At the r²SCAN level, the Cu adatom on the Al-terminated (111̄) surface of C2/m CuAl (lowest-energy (1×1) reconstruction found, cell with β = 125°) (remark: not checked against measurements; another, rearranged cut of this plane is lower; this form of the face wouldn't be stable in equilibrium) shows an effective attempt frequency ν* (Vineyard) for migration across [11̄0] of 6.0 THz and a magnitude of the imaginary phonon frequency at the diffusion saddle point, across [11̄0] of 1.4 THz.

At the r²SCAN level, a self-adatom on bcc Mo(110) (unreconstructed surface) (remark: not checked against measurements) shows an effective attempt frequency ν* (Vineyard) for migration across [001] of 3.1 THz and a magnitude of the imaginary phonon frequency at the diffusion saddle point, across [001] of 2.0 THz.

At the r²SCAN level, the Si vacancy on Si-terminated C49 ZrSi2(021) (ideal cut) (remark: not checked against measurements; another, rearranged cut of this plane is lower; this ideal face wouldn't be stable in equilibrium) shows an effective attempt frequency ν* (Vineyard) for migration across [100] of 15 THz and a magnitude of the imaginary phonon frequency at the diffusion saddle point, across [100] of 1.9 THz.

According to r²SCAN, an adsorbed Si atom on Si/Zr-terminated ZrSi(001) (CrB structure) (unreconstructed surface) (remark: not checked against measurements; this ideal face wouldn't be stable in equilibrium) has an attempt frequency ν0 (Vineyard) along [100] of 73 THz and a magnitude of the imaginary phonon frequency at the diffusion saddle point, along [100] of 2.4 THz.

At the r²SCAN level, the Si adatom on the Si-terminated (010) surface of C49 TiSi₂ (unreconstructed surface, lowest-energy termination) (remark: not checked against measurements; this ideal face wouldn't be stable in equilibrium) shows an attempt frequency ν0 (Vineyard) along [100] of 0.60 THz and a magnitude of the imaginary phonon frequency at the diffusion saddle point, along [100] of 2.6 THz.

According to r²SCAN, an adsorbed Pd atom on Pd/Si-terminated Pd₂Si(112̄1) (Fe₂P structure) (surface atoms displaced to the lowest-energy structure found in the as-cut cell) (remark: not checked against measurements; the vibrations may not be converged with the k-points; the crystal distorts easily, so it may depend on the cell; may be far off, as the crystal is nearly unstable; the path runs obliquely to this direction) has an attempt frequency ν0 (Vineyard) along [112̄] of 18 THz.

At the r²SCAN level, the Al adatom on Al/Lu-terminated C15 Al2Lu(110) (unreconstructed surface, lowest-energy termination) (remark: not checked against measurements; a lower path may exist; uses lower magnetic states in which it wasn't relaxed; a lower electronic state may exist; this ideal face wouldn't be stable in equilibrium) shows an effective attempt frequency ν* (Vineyard) for migration across [1̄10] of 24 THz and a magnitude of the imaginary phonon frequency at the diffusion saddle point, across [1̄10] of 3.1 THz.

According to r²SCAN, the Ru vacancy on Ru/Si-terminated CsCl-type RuSi(110) (ideal cut) (remark: not checked against measurements) has an effective attempt frequency ν* (Vineyard) for migration across [001] of 110 THz and a magnitude of the imaginary phonon frequency at the diffusion saddle point, across [001] of 2.1 THz.

According to r²SCAN, the Al vacancy on Al/Sc-terminated L12 Al3Sc(211) (ideal cut, lowest-energy termination) (remark: not checked against measurements; uses lower magnetic states in which it wasn't relaxed) has an attempt frequency ν0 (Vineyard) along [011̄] of 100 THz and a magnitude of the imaginary phonon frequency at the diffusion saddle point, along [011̄] of 2.5 THz.

According to r²SCAN, the Si adatom on the MnP-type PdSi(100) surface with Si termination (unreconstructed surface) (remark: not checked against measurements; a lower path may exist; another, rearranged cut of this plane is lower; this ideal face wouldn't be stable in equilibrium) has an effective attempt frequency ν* (Vineyard) for migration across [010] of 13 THz and a magnitude of the imaginary phonon frequency at the diffusion saddle point, across [010] of 3.3 THz.

At the r²SCAN level, an adatom of osmium on the (100)-oriented surface of CsCl-type OsAl terminated by aluminum atoms (unreconstructed surface, lowest-energy termination) (remark: not checked against measurements; uses lower magnetic states in which it wasn't relaxed) shows a Vineyard attempt frequency ν* of 180 THz and a magnitude of the imaginary frequency at the transition state of 2.5 THz.

At the r²SCAN level, the Al adatom on Al-terminated θ-CuAl2(110) (surface atoms displaced to the lowest-energy structure found in the as-cut cell) (remark: not checked against measurements) shows an attempt frequency ν0 (Vineyard) along [11̄1] of 0.38 THz and a magnitude of the imaginary phonon frequency at the diffusion saddle point, along [11̄1] of 2.2 THz.

According to r²SCAN, V_Si on the Rh/Si-terminated (101) surface of MnP-type RhSi (surface atoms displaced to the lowest-energy structure found in the as-cut cell) (remark: not checked against measurements; uses lower magnetic states in which it wasn't relaxed) has an attempt frequency ν0 (Vineyard) along [010] of 6.5 THz and a magnitude of the imaginary phonon frequency at the diffusion saddle point, along [010] of 3.5 THz.

According to r²SCAN, a vacant Si site on the Si-terminated (021) facet of HfSi₂ in the C49 structure (unreconstructed surface) (remark: not checked against measurements; another, rearranged cut of this plane is lower; this ideal face wouldn't be stable in equilibrium) has an attempt frequency ν0 (Vineyard) along [100] of 37 THz and a magnitude of the imaginary phonon frequency at the diffusion saddle point, along [100] of 2.7 THz.

At the r²SCAN level, the Pt vacancy on Al-terminated fluorite PtAl2(111) (ideal cut, lowest-energy termination) (remark: not checked against measurements) shows a Vineyard attempt frequency ν* of 59 THz and a magnitude of the imaginary frequency at the transition state of 1.3 THz.

According to r²SCAN, the Al vacancy on Al/Y-terminated D019 Al3Y(0001) (unreconstructed surface) (remark: not checked against measurements; this ideal face wouldn't be stable in equilibrium) has a Vineyard attempt frequency ν* of 10 THz and a magnitude of the imaginary frequency at the transition state of 1.4 THz.